Calculated properties

crystal, symmetry, method, result
orthorhombic strontium magnesium bromide Sr3MgBr8, C222, r²SCAN+rVV10, n(Br 4p) per atom summed over filled states 5.8; occupied Br 4p band center relative to the valence band maximum -1.01 eV
monoclinic Ta2Ni3Pd4 intermetallic, C2/m, DFT-r2SCAN, Im ε_inter at ħω = 3 eV 24; Im ε_inter at ħω = 5 eV 8.7
orthorhombic potassium dichloroargentate(I), Cmcm, DFT-HSE06, calculated energy band gap 3.61 eV
tetragonal BeSO4·4H2O, I-4c2, DFT-HSE06, calculated energy band gap 7.41 eV